Simulation summary

crystal	case	method	remark	¹¹⁵In C_Q [MHz]	electric-field-gradient (EFG) asymmetry η
a-InGaZnO4 (low density, 5.24 g/cc)	In atom (bonded to 5 O at 2.01 to 2.28 Å), defect-free quenched configuration #4	r²SCAN	such values missed their lab check, which had only other elements; a learned potential made the glass; the sign means little, as η is near 1	-244	0.91